Computed values

Formula & Case & Functional & Remark & Conduction-electron optical mass m$_{opt}$ [m_0] & Unscreened plasma energy ħω_p [eV] \\
\hline
InGaZnO$_4$:Sb (R3m, 25% substitution on the Zn site, [Sb] = 3.1×10²¹ cm⁻³) & crystal with Ga and Zn in separate layers, periodic array of neutral dopants, at the undoped r2SCAN lattice, site symmetry 1, no spin-orbit coupling & LAK on r2SCAN geometries & the same calculation in HSE06 missed its lab check; the host is distorted throughout the cell; another form is close in energy, and other methods may prefer it & 0.781 & 2.33 \\
MgZnO2 (Pmc21) with In on 12.5% of the Zn sites (2.6×10²¹ cm⁻³) & ordered alloy, periodic array of neutral dopants, at the undoped r2SCAN lattice, no spin-orbit coupling & HSE06 on r2SCAN geometries & this method missed its lab check & 0.563 & 2.55 \\
BP (F-43m) with Si on 6.25% of the B sites (2.7×10²¹ cm⁻³) & periodic array of neutral dopants, at the undoped r2SCAN lattice, no spin-orbit coupling & TASK on r2SCAN geometries & the same calculation in HSE06 missed its lab check & 0.421 & 2.96 \\
anatase TiO$_2$:H (I41/amd) with H_O on 3.12% of O sites, 1.8×10²¹ cm⁻³ & periodic array of neutral dopants, at the undoped r2SCAN lattice, no spin-orbit coupling & HSE06 on r2SCAN geometries & this method missed its lab check & 1.07 & 1.53 \\
hexagonal ZnO (P63mc) with Bi substituting for 6.25% of the Zn atoms (2.6×10²¹ cm⁻³) & periodic array of neutral dopants, at the undoped r2SCAN lattice, no spin-orbit coupling & LAK on r2SCAN geometries & the same calculation in HSE06 missed its lab check; the mass is rough, as the band is strongly mixed & 0.749 & 2.21 \\
cubic BN (F-43m) with a 1.56% O fraction on the N sublattice (1.3×10²¹ cm⁻³) & periodic array of neutral dopants, at the undoped r2SCAN lattice, no spin-orbit coupling & LAK on r2SCAN geometries & the same calculation in HSE06 missed its lab check; the mass is rough, as the band is strongly mixed & 0.438 & 2.04 \\